Simulation summary

When Ba6Dy3GaO12 (P2/c) is calculated with DFT-HSE06 (remark: 4f moments left out), the magnetic moment is 0.00 μB/atom.
In the lab, MnSe2 (P-3m1) shows a saturation moment per atom of 1.3 μB (monolayer, film, approximate, MBE-grown on GaSe-seeded GaAs). When pyrite-type MnSe$_2$ (Pa$\bar{3}$) is calculated with DFT-HSE06, the magnetic moment is 0.00 μB/atom.
When CaBeF$_4$ (I4$_1$/amd) is calculated with DFT-PBE, the magnetic moment is 0.00 μB/atom.
We ran DFT-PBE on Eu$_2$Mn$_2$S$_3$I$_2$ (P$\bar{3}$m1) and found that its magnetic moment is 0.44 μB/atom.
When BaSrNF (R3m) is calculated with DFT-r2SCAN, the magnetic moment is 0.00 μB/atom.
We ran DFT-r2SCAN on CaHgZn (P63/mmc) and found that its magnetic moment is 0.00 μB/atom.
We ran DFT-HSE06 on CaHfN$_2$ (P4/nmm) and found that its magnetic moment is 0.00 μB/atom.
When KAu$_2$Sn$_2$ (I4/mmm) is calculated with DFT-r2SCAN, the magnetic moment is 0.00 μB/atom.
When MnPt(CN)3 (C2/m) is calculated with DFT-r2SCAN, the magnetic moment is 0.00 μB/atom.
When Ag2HgS2 (Pnnm) is calculated with r²SCAN+D4, the magnetic moment is 0.00 μB/atom.
We ran r²SCAN+U+rVV10 on KMnF$_4$ (C2/m) (remark: the magnetic order is undecided) and found that its magnetic moment is 0.67 μB/atom.
We ran DFT-r2SCAN on ThTiN3 (Pbam) and found that its magnetic moment is 0.00 μB/atom.
When Ag$_2$ScInS$_4$ (P3m1) is calculated with r²SCAN+rVV10, the magnetic moment is 0.00 μB/atom.
When TiVO$_4$ (Cm) is calculated with r²SCAN+U, the magnetic moment is 0.17 μB/atom.
When SrAgSF (P4bm) is calculated with r²SCAN+rVV10, the magnetic moment is 0.00 μB/atom.
When MgF$_2$ (I4/mmm) is calculated with DFT-HSE06, the magnetic moment is 0.00 μB/atom.
When monoclinic BaPtO3 (C2/m, no. 12) is calculated with DFT-r2SCAN, the magnetic moment is 0.00 μB/atom.
We ran DFT-r2SCAN on LiBF$_4$ (P3$_1$21) and found that its magnetic moment is 0.00 μB/atom.
We ran r²SCAN+rVV10 on AgBi$_6$S$_9$ (C2/m) and found that its magnetic moment is 0.00 μB/atom.
When Gd$_3$CCl$_4$ (P3m1) is calculated with r²SCAN+rVV10 (remark: the magnetic order is undecided), the magnetic moment is 2.75 μB/atom.
We ran DFT-PBE on tetragonal NdRu2Ge2 (I4/mmm, No. 139) (remark: 4f moments left out) and found that its magnetic moment is 0.00 μB/atom.
We ran DFT-r2SCAN on durangite (NaAl(AsO$_4$)F) and found that its magnetic moment is 0.00 μB/atom.
When Ruddlesden-Popper SrLa$_2$Al$_2$O$_7$ is calculated with DFT-PBE, the magnetic moment is 0.00 μB/atom.
When YPtSb (P6$_3$mc) is calculated with DFT-r2SCAN, the magnetic moment is 0.00 μB/atom.
When NaSr2BrO6 (C2/m) is calculated with DFT-r2SCAN, the magnetic moment is 0.00 μB/atom.
When Ta$_2$ZnAl$_3$ (P6$_3$/mmc) is calculated with DFT-r2SCAN, the magnetic moment is 0.00 μB/atom.
When AgHgSI (Pmma) is calculated with HSE06+D3, the magnetic moment is 0.00 μB/atom.
When TiBr$_3$ (P$\bar{1}$) is calculated with DFT-PBE, the magnetic moment is 0.25 μB/atom.
When SrCoSi$_2$O$_6$ (C2/c) is calculated with r²SCAN+U, the magnetic moment is 0.00 μB/atom.
We ran DFT-HSE06 on K$_3$Cu$_3$P$_2$ (R$\bar{3}$m) and found that its magnetic moment is 0.00 μB/atom.
When TlCuZrS$_3$ (Cmcm) is calculated with r²SCAN+rVV10, the magnetic moment is 0.00 μB/atom.
When LiFeSiO$_4$ (I$\bar{4}$) is calculated with r²SCAN+U, the magnetic moment is 0.00 μB/atom.